Simulation summary

Compound	Symmetry	System	Functional	Remark	Result
diamond cubic silicon	Fd-3m, No. 227	Y at a substitutional site ($\mathrm{Y_{Si}}$), charge state -1	r²SCAN	such values missed their lab check; one k-point can split like atoms by about 0.3 eV; the frozen core may make Si's shifts 10 to 20% too large	silicon 2p initial-state chemical shift in binding energy, referenced to the perfect lattice and averaged over the 3 atoms in the higher-valued of 2 distinct sets lying 3.9 Å from the centre of the defect -0.09 eV; initial-state Si 2p BE shift vs. pristine bulk (one atom at 4.5 Å from the defect center, lower-valued of 2 distinct environments there) -0.30 eV; silicon 2p initial-state chemical shift in binding energy, referenced to the perfect lattice and averaged over the 3 atoms in the higher-valued of 2 distinct sets lying 4.5 Å from the centre of the defect -0.15 eV; ΔE$_{B}$(Si 2p) relative to the perfect crystal (initial state, mean of 3 atoms 6.0 Å from the defect centre) -0.32 eV
alpha-quartz SiO2	P3221	interstitial O next to interstitial O, charge -2	r²SCAN	such values missed their lab check; the frozen core may make Si's shifts 10 to 20% too large	initial-state chemical shift of the silicon 2p binding energy for one atom 1.5 Å from the centre of the defect, referenced to the perfect lattice -2.31 eV; initial-state chemical shift of the silicon 2p binding energy for one atom 2.1 Å from the centre of the defect, referenced to the perfect lattice -1.89 eV; initial-state chemical shift of the silicon 2p binding energy for one atom 3.0 Å from the centre of the defect, referenced to the perfect lattice -2.07 eV
4H-silicon carbide	-	complex of a C-on-Si antisite and a Cl atom occupying a C lattice site ($\mathrm{C_{Si}}$–$\mathrm{Cl_{C}}$), 4H structure, charge state +1, at the carbon site coordinated by 4 Si at 1.88 to 1.90 Å and the silicon site coordinated by 4 C at 1.88 to 1.89 Å	r²SCAN	such values missed their lab check; the frozen core may make Si's shifts 10 to 20% too large	mean Si 2p BE shift vs. defect-free bulk in the initial-state approximation (2 atoms 3.0 Å from the defect centre, lower-valued of 2 groups at this distance) 1.23 eV; initial-state ΔE$_{B}$(Si 2p) w.r.t. perfect crystal (one atom at r = 3.0 Å from defect center, higher-valued of 2 site types at this r) 1.30 eV; ΔE$_{B}$(Si 2p) relative to the perfect crystal (initial state, mean of 3 atoms 3.5 Å from the defect centre) 0.02 eV
beta-silicon nitride	P6$_{3}$/m, No. 176	Ga atom occupying a Si lattice site ($\mathrm{Ga_{Si}}$), charge state -1	r²SCAN	such values missed their lab check; the frozen core may make Si's shifts 10 to 20% too large	ΔE$_{B}$(Si 2p) relative to the perfect crystal (initial state, mean of 2 atoms 2.9 Å from the defect centre) -0.77 eV; ΔE$_{B}$(Si 2p) relative to the perfect crystal (initial state, mean of 2 atoms 3.0 Å from the defect centre) -0.74 eV; ΔE$_{B}$(Si 2p) relative to the perfect crystal (initial state, mean of 4 atoms 3.1 Å from the defect centre) -0.74 eV